Calculated properties

With PBEsol, quasi-harmonic to first order, we obtain for YBe2Al2 in I4/mmm an axial thermal expansivity in the c direction at room temperature from DFT-PBEsol of 7.4 ×10⁻⁶ K⁻¹.
With PBEsol, quasi-harmonic to first order, we obtain for Zr3Nb6Ge2C7 in R-3m, rhombohedral an axial thermal expansivity in the c direction at room temperature from DFT-PBEsol of 12.0 ×10⁻⁶ K⁻¹.